RPBE//rev-vdW-DF2 run on dissociation of adsorbed W(CH3)6 into adsorbed W(CH2)(CH3)5 and H on I-covered, Si-terminated tetragonal WSi2(112) (4.8 I nm⁻²), in-plane cell area 1.24 nm² (remark: the surface itself rearranges; the layer rearranges into a higher form than its reference, and a lower one may exist; a lower path, on which other bonds change too, may exist; only an estimate, as no saddle converged; the reactant is unbound in this method, so this means little) finished: E_a from the adsorbed reactant = 3.94 eV
PBEsol on r²SCAN+rVV10 geometries run on perovskite CaTiO3 with 6 Sr for Ca and 6 Hf for Ti in 8 formula units, one quasi-random cell, stress-free, space group P1, pseudocubic axes a ≤ b ≤ c (remark: this method missed its lab check) finished: high-frequency dielectric constant along a = 4.77, b-axis optical permittivity = 4.76, ε_∞ (E ∥ c) = 4.69
r2SCAN run on Cl substituting for Co at the coincidence interface of B20 CoSi(001) with TiN(001), one solute atom per 0.77 nm², matched at 4:9 surface cells, rotated by 0°, TiN strained by -2.4% and -2.4% (remark: not checked against measurements; an idealized interface, with no sites tried inside the TiN; r2SCAN probably overstates its magnetism; the host has moments that may be an artifact; the interface was relaxed in a higher electronic state; the solute relaxes over 1 Å off that site) finished: ΔE_seg for the lowest-energy segregation site, bulk CoSi substitutional reference (negative = attractive) = -4.15 eV
HISS run on tetragonal strontium titanate [#140], Tc_Ti, total magnetic moment 2 μB for q = +1 and 3 μB for q = 0 (remark: depends on the cell's size; may include a distortion of the host itself; such values missed their lab check) finished: vertical transition energy for radiative electron capture, initial charge state +1 = 1.15 eV, vertical excitation energy from the defect level to the CBM, initial charge state 0 = 3.30 eV, vertical photoluminescence energy for hole capture at charge 0 = 0.76 eV, vertical optical ionization energy, hole to the valence band, initial charge state +1 = 2.91 eV
PBEsol run on gold adatom on iridium (110) (remark: the same calculation in r2SCAN+rVV10 missed its lab check on metal adatoms) finished: E_b of the adatom relative to the free atom (negative = bound) = -4.173 eV
HSE06 run on (V_O + H) near the interface of amorphous SiO2 with overlying monoclinic HfO2(001), 1.5 Å from interface 1 in m-HfO2 (remark: one site in one model; the defect moves or rebonds away from this site; not checked against measurements) finished: energy required to remove the H atom to a free neutral atom at fixed defect charge +1 = 3.04 eV
HSE06 (partly with r²SCAN force constants) + T-matrix and Boltzmann transport run on c-boron nitride, Cl_N, charge state 0, defect concentration 1×10²⁰ cm⁻³, T = 300 K, within the RTA (remark: the same calculation in r2SCAN missed its lab check; from a small supercell, whose images affect the defect strongly) finished: phonon frequency f_50 at 50% of the accumulated κ_ph = 5.4 THz, Λ_ph at 50% cumulative κ_ph = 680 nm
PBEsol ΔSCF on r²SCAN+rVV10 geometries run on hydroxylated bixbyite In2O3(111), with 3.4 bridging OH per nm², surface In atom (bonded to 5 O, and to O of the adsorbate; 1.4 Å below the adsorbate-free surface's top heavy atom; one of 2 alike) beside the adsorbed product of the step OH* + MeOH → OMe* + H2O, coverage 0.56 per nm² (remark: its calibration, in a metal, may not carry over; the product may have lower forms) finished: BE(In 3d5/2) relative to E_vac of the surface prior to adsorption (single-line experimental calibration) = 448.35 eV
RPBE//r²SCAN+rVV10 run on bare GaAs(111)B surface in its (2×2) phase, neutral Cd atom on Ga's site, A = 1.66 nm² per surface cell (remark: r2SCAN+rVV10 missed its lab check) finished: segregation energy from the sixth atomic layer to the second atomic layer, negative if favourable = -0.15 eV, fourth-layer segregation energy, referenced to the sixth layer, negative if favourable = -0.10 eV
transition-state theory on rev-vdW-DF2//r²SCAN+rVV10 run on low-cristobalite SiO2(101) carrying 4.9 single (Q³) SiOH groups per 100 Å², reaction O-SiH3* + glycol → O-SiH2(OCH2CH2OH)* + H2 (co-reactant's ligand exchange; following O-H* + SiH3(NiPr2) → O-SiH3* + HNiPr2; the grafted Si is bonded to one O of the surface), in-plane supercell area of 1.63 nm² (remark: r2SCAN+rVV10 missed its lab check on barriers; a higher saddle may lie on the way) finished: lg(k/s⁻¹) for passage over the barrier from the adsorbed state at 300 °C = 1.0, lg(k/s⁻¹) for passage over the barrier from the adsorbed state at 400 °C = 2.6
r²SCAN+rVV10 run on β-Si3N4(10-10) slab with 6.8 HBr adsorbed per nm² of its initially bare face, surface area of 1.32 nm² per cell (remark: a rebuilt layer, which a real surface needn't reach; from a provisional projection) finished: back-bond strength as mean ICOHP before modification, N–Si bonds that stay intact at surface N bonding to 1 added H = -9.57 eV, back-bond strength as mean ICOHP after modification, intact N–Si bonds of surface N bonded to 1 added H = -8.50 eV
PBEsol run on RhSi [Pnma], added P atom, having taken the site of one Si, which it pushed off (remark: not checked against measurements; a lower pair with a displaced host atom isn't counted; may not be converged with the cell's size; may depend on the cell's size; probably only metastable against splitting into two defects) finished: ΔE_f relative to the most stable P site (Rh-rich limit set by E_f = 0 for a native defect) = 4.68 eV, ΔE_f relative to the most stable P site (Si-rich limit set by E_f = 0 for a native defect) = 1.67 eV, relative formation energy of P (most stable site = 0) at chemical potentials midway between the two limits = 3.18 eV